[DFT (LDA)] germanium diiodide (GeI2) in R-3m, nanosheet, 1 layer: hole effective mass (harmonic mean over directions) = 0.818 m₀
[hybrid DFT (HSE06)] half-Heusler TiPtGe in F-43m: theoretical largest energy gap near the Fermi level = 1.640 eV, theoretical gap between the highest occupied and lowest unoccupied levels = 1.640 eV
[hybrid DFT (HSE06)] BaGeAs2 in I-42d, (110) surface, 15.8 Å film: γ_surf = 0.40 J/m²
[DFT (r2SCAN)] Zn7Se2Te5 in Cm, Bi_{Te} defect (site 1 of 5), 1 in 15: lattice constant a = 7.331 Å, lattice constant b = 4.232 Å, unit-cell parameter c = 24.46 Å, average bond length at the dopant site (4 nearest neighbors) = 2.655 Å, relative change in volume per atom = 0.336 %
[optB88-vdW] Cu2CrS4 in I-42m (remark: doubtful: the gap is so narrow that the bands may be inverted): effective mass of electrons = 1.41 m₀
[r2SCAN+SOC] LaPdSi2 in Cmcm: theoretical Eg = 0.00 eV
[hybrid DFT (HSE06)] Ti6ZnBi in Pm-3, Sb_{Bi} defect, 1 in 4: substitution energy = -1.18 eV
[MACE-MPA-0+D3(BJ) (machine-learned potential)] orpiment (arsenic(III) sulfide), Bi_{As} defect (site 2 of 2), 1 in 16 (remark: doubtful: it relaxed to a cell whose proportions differ from the given one's by over 8%): substitution energy = -0.39 eV
[r2SCAN+rVV10] wolframite-type scandium tantalate, Ru_{Sc} defect, 1 in 4: substitution energy = 8.12 eV
[DFT (r2SCAN)] Ni3Sn in P63/mmc: enthalpy of formation = -0.13 eV atom⁻¹ [lab value: formation enthalpy -97.3 kJ/mol (298 K)]
[DFT (PBEsol)] Zr3TiPt4Pd8 in I4/mmm (remark: doubtful: the average over energy may be far from the value at the Fermi level itself, and can even change the other way): average DOS within approximately ±0.4 eV of the Fermi level = 0.509 states/eV per atom
[PBE0-1/3] barium thioaluminate (BaAl2S4) in P4/nbm, neutral V_{S} defect, 28-atom cell: theoretical largest energy gap near the Fermi level = 4.420 eV, theoretical gap between the highest occupied and lowest unoccupied levels = 4.420 eV [lab value: undoped BaAl2S4 (cubic, Pa-3): band gap 4.1 eV]
[TM] zinc-blende ZnS in F-43m, Mn substituting for Zn, 1 in 16 (remark: doubtful: it includes the strain energy of another functional's geometry): substitution energy = 0.40 eV
[DFT (PBEsol)] Ga4BAs3Sb2 in R3m, neutral H interstitial, 40-atom cell (remark: doubtful): total magnetic moment per cell = 0.185 Bohr magnetons, maximum spin magnetic moment on a single atom = 0.032 Bohr magnetons
[DFT (PBEsol)] TiRu5Al4(110) surface in P4/mmm, 4.2 Å film: γ_surf = 2.66 J/m²
[DFT (PBEsol)] potassium niobate (KNbO3) in Pm, Al_{Nb} defect, 1 in 8 (remark: doubtful: the moment doesn't fit the electron count, so bands are partly filled on this k-mesh): total magnetic moment per cell = 1.842 Bohr magnetons, maximum spin magnetic moment on a single atom = 0.399 Bohr magnetons